DFT results

| Compound | Space group | System | Theory | Remark | Result |
|---|---|---|---|---|---|
| ordered Hf₀.₅Zr₀.₅O₂ | Pc | missing O atom neighboring a Si-on-Hf substitution, on the O sublattice with 2 Hf and 1 Zr neighbours, average bond length 2.11 Å, total magnetization 1 μB for q = +1 and 0 μB for q = 0, in a metastable structure at q = +1 | HISS | it has rearranged away from the named sites; one charge is never the lowest (negative U); the host also self-traps holes; such values missed their lab check | vertical transition energy for radiative hole capture, initial charge state 0 1.87 eV; vertical optical ionization energy, hole to the valence band, initial charge state +1 5.03 eV |
| S substituting for C, plus added H, near the SiO₂/4H-SiC(11-20) interface | - | depth 2.2 Å in 4H-SiC, interface 1 | TASK | one site in one model; shallow levels aren't counted | trap charge state in equilibrium with EF at Ev of 4H-SiC 1 e; q at EF = E_CBM (4H-SiC) -1 e |
| amorphous mixed oxide of indium, gallium and zinc in the atomic proportions 3:1:2 | - | O atom (neighbours Zn at 2.02 Å (which has 4 O), Zn at 2.02 Å (4 O), In at 2.08 Å (5 O), In at 2.10 Å (5 O); 2.67 Å from the defect) at an O vacancy (charge +2; the missing O was bonded to 4 In; nearest metals In at 2.0 Å, In at 2.3 Å, In at 2.4 Å, In at 2.4 Å and Ga at 3.3 Å) | r2SCAN with half a core hole | such values missed their lab check; a learned potential made the glass; includes a lasting rearrangement of the glass | O K-edge XAS onset shift vs. the same atom in the defect-free structure -1.53 eV; shift of the intensity-weighted mean energy of the O K-edge absorption vs. the same atom with the defect absent 0.06 eV |
| diamond-cubic germanium | Fd-3m | monovacancy neighboring substitutional Bi, at the measured lattice, charge -2, spin 1/2, about Cs symmetry, nucleus: Ge with 4 Ge at 2.45 to 2.46 Å, 4.26 Å from the atom with the most spin, mean of 2 alike | DD-PBE0 on HSE06 geometries | probably depends on the cell's size; sensitive to the k-mesh | spin-up minus spin-down electron count in the atom's Voronoi cell 0.017 electrons |
| bare Ti(0001) surface | - | surface Ti atom (bonded to 10 Ti, and to 2 C, 2 O and Mo of the adsorbate; 0.1 Å below the adsorbate-free surface's top heavy atom) beside reacted Mo(CO)6 (split into C4MoO4 (on Ti), C (on Ti), O (on Ti) and CO (on Ti)), θ = 0.84 nm⁻² | RPBE ΔSCF on r2SCAN+rVV10 geometries | its lab check passed, but had no case like this; other products may be lower | Ti 2p3/2 binding energy (referenced to the Fermi level, calibrated to one measured line) 453.85 eV; Ti 2p3/2 core-level shift with respect to the substrate line 0.12 eV |
| hexagonal cobalt | P6₃/mmc | [-12-10] step on the (10-10) surface, (30-31) vicinal slab, no reconstruction, step height 1 layer, terrace width 11.9 Å, short first interlayer spacing on the terrace, lowest-energy step-edge termination (PBEsol), minimum coordination number 8 at Co, mean for Co sites of coordination number 10 within 2.92 Å | PBEsol | - | displacement u⊥ from the bulk lattice site (normal to the vicinal plane, positive outwards) 0.03 Å; mean signed deviation of bond lengths from their bulk values -0.2 %; εd − EF (occupied states only) -2.10 eV; atomic magnetic moment 1.65 Bohr magnetons |
| amorphous Ga2O3 | - | H atom (neighbours Ga at 1.60 Å (which has 3 O); nearest O at 2.56 and 2.64 Å) at an O vacancy holding two H (charge +2; as one H on metal and a hydroxyl; the missing O was bonded to 3 Ga; nearest metals Ga at 1.9 Å, Ga at 2.3 Å, Ga at 2.5 Å, Ga at 2.7 Å and Ga at 2.9 Å) | LAK on r2SCAN geometries | such values missed their lab check, which had only other elements; a learned potential made the glass | ²H C_Q 0.067 MHz; asymmetry ηQ of the quadrupole coupling tensor 0.05 |
| hydroxylated α-Al₂O₃(0001) surface with 15.3 bridging OH groups per nm² | - | band of the bend of OH bonded to two Al and Ti (mixed with the bend of OH bonded to two Al; the highest in wavenumber of 4 such; one mode per cell) at the reacting site after the step O-SiMe3* + TiCl4 → O-TiCl3* + SiMe3Cl (earlier: SiMe3(NMe2) binds at O-H and loses NMe2 as HNMe2), cell area 1.4 nm² | r2SCAN+rVV10 | not checked against measurements; the product may have lower forms | IIR per cell (E ⊥ surface) 4.1 km/mol |
| clean m-HfO₂(001) | - | C atom (in C4H10AlO; bonded to H, O and 2 C) of reacted AlMe2(OiPr) (split into C4H10AlO (on Hf and O) and CH3 (on Hf)), θ = 0.95 nm⁻² | r2SCAN ΔSCF on r2SCAN+rVV10 geometries | its lab check passed, but had no case like this; the surface is metastable, as it has a lower form; other products may be lower | C 1s binding energy (referenced to the vacuum level of the adsorbate-free surface, calibrated to one measured line) 291.95 eV |
| the gas-phase dissociation MoCl5(OSiMe3)⁺ → MoCl5⁺ + OSiMe3 | - | - | ωB97M-V//ωB97X-D3(BJ) | not checked against measurements; the ion is at best metastable | dissociation energy D_0 2.56 eV |
| α-quartz SiO2 | P3221 | C on O's site next to Zr on Si's site, charge +1, spin 1/2, about C1 symmetry, nucleus: O with 2 Si at 1.60 to 1.62 Å, 2.88 Å from the atom with the most spin | DD-PBE0 on HSE06 geometries | a lower, rearranged state exists | isotropic ¹⁷O hyperfine constant A_iso -7.09 MHz; ¹⁷O anisotropic HFCC A_aniso (A∥ = A_iso + 2A_aniso) -3.46 MHz; nuclear quadrupole coupling constant of ¹⁷O -5.25 MHz; spin-up minus spin-down electron count in the atom's Voronoi cell 0.019 electrons |
| zinc-blende boron arsenide | - | Ti-on-B substitution, relaxation time approximation at 300 K, 1 × 10²⁰ defects per cm³ in the -1 charge state, 2 unpaired spins each, titanium displaced to an interstitial-like position next to its vacated site, excluding scattering by free carriers | HSE06 (partly with r2SCAN force constants) + T-matrix and Boltzmann transport | the same calculation in r2SCAN missed its lab check on dopants that give free carriers; leaves out scattering by the defect's spin or reorientation; from a small supercell, whose images affect the defect strongly | upper cutoff frequency for 50% of the cumulative phonon thermal conductivity 1.2 THz; phonon mean free path at 50% cumulative thermal conductivity 2800 nm |
| 4H-silicon carbide | - | N interstitial neighboring a Ti-on-Si substitution, 4H polytype, charge +2, spin 1/2, on the quasi-cubic site of Si, about Cs symmetry, nucleus: N with 1 C at 1.26 Å, 1 Si at 1.83 Å and 1 Ti at 2.15 Å, part of the defect and with the most spin | PBEsol on HSE06 geometries | - | a_iso(¹⁴N) 12.3 MHz; ¹⁴N dipolar HFCC A_dip (A∥ = A_iso + 2A_dip) 23.3 MHz; ¹⁴N nuclear quadrupole coupling constant 2.36 MHz; spin-up minus spin-down electron count in the atom's Voronoi cell 0.421 electrons |
| initially bare tetragonal SrTiO3(001), TiO2-ended, after replacing 14.9 O per nm² by S | - | 1.21 nm² cell | r2SCAN+rVV10 | a rebuilt layer, which a real surface needn't reach | modification-induced vacuum level shift, measured against the potential deep inside the slab 1.27 eV |
| the reaction Ni(CH2CHCH2)(Cp)* → Ni(CH2CHCH)(Cp)* + H* on Ni/Si-terminated NiSi(111) precovered with 5.2 Cl per nm² | - | 1.16 nm² cell | harmonic transition-state theory on optB88-vdW//rev-vdW-DF2 | the same calculation in rev-vdW-DF2 missed its lab check on clean surfaces' barriers; the layer rearranges into a higher form than its reference, and a lower one may exist; the search may have missed a lower arrangement of the layer; the barrier may be too low, as DFT didn't follow the whole path; may be too fast, as any rise to the separated fragments isn't counted | log10 of the forward rate coefficient in s⁻¹ at 200 °C 4.9; log10 of the forward rate coefficient in s⁻¹ at 300 °C 6.1; log10 of the forward rate coefficient in s⁻¹ at 400 °C 6.9 |
| wurtzite aluminum nitride | P6₃mc | Zr-on-Al substitution neighboring an O-on-N substitution, charge -1, spin 1/2, about Cs symmetry, nucleus: Al with 4 N at 1.85 to 1.89 Å, 3.32 Å from the atom with the most spin, mean of 2 alike | DD-PBE0 on HSE06 geometries | the isotropic part lacks core polarization | isotropic ²⁷Al HFCC 23.8 MHz; b(²⁷Al) = (A∥ − A_iso)/2 1.41 MHz |